First-principles data

crystal; system; method; remark; E_ads − E_ads(clean surface), positive if weaker [eV]
NH2NH adsorbed on Mo(110) precovered with 1.1 PhMe per nm²; 1.75 nm² cell; RPBE//rev-vdW-DF2; "the same calculation in rev-vdW-DF2 missed its lab check on clean surfaces; the clean surface's cell may differ in width"; 0.10
CH2CH2I adsorbate on Ir(111) precovered with ethylcyclopentadienyl at an areal density of 1.9 nm⁻²; 1.61 nm² cell; RPBE//rev-vdW-DF2; "the same calculation in rev-vdW-DF2 missed its lab check on clean surfaces; the clean surface's cell may differ in width"; 0.29
Rh(acac)(cod) adsorbed on Rh(211) precovered with 4.5 Si per nm²; 1.78 nm² cell, acac: acetylacetonate, cod: 1,5-cyclooctadiene; r2SCAN+rVV10//rev-vdW-DF2; "the same calculation in rev-vdW-DF2 missed its lab check on clean surfaces; the clean surface was searched harder than the layer; the slab's lower magnetic state isn't used; it binds differently on the clean surface"; 0.24
Ru(acac)2(CO)2 adsorbed on Ru(10-15) precovered with 8.9 H per nm²; 1.69 nm² cell, acac: acetylacetonate; rev-vdW-DF2; "this method missed its lab check on clean surfaces; an adsorbed state may be short-lived; it binds differently on the clean surface"; 1.05
SiH2I2 adsorbed on Ni/Si-terminated NiSi(111) precovered with 1.9 acac per nm²; 1.54 nm² cell, acac: acetylacetonate; r2SCAN+rVV10//rev-vdW-DF2; "the same calculation in rev-vdW-DF2 missed its lab check on clean surfaces; an adsorbed state may be short-lived; the clean surface's cell may differ in width; it binds differently on the clean surface"; 0.06
SiCl4 adsorbate on Si-terminated Mo3Si(110) bearing 17.7 Mo atoms nm⁻²; 1.35 nm² cell; r2SCAN+rVV10//rev-vdW-DF2; "the same calculation in rev-vdW-DF2 missed its lab check on clean surfaces; an adsorbed state may be short-lived; it may split as it lands; it binds differently on the clean surface"; -0.42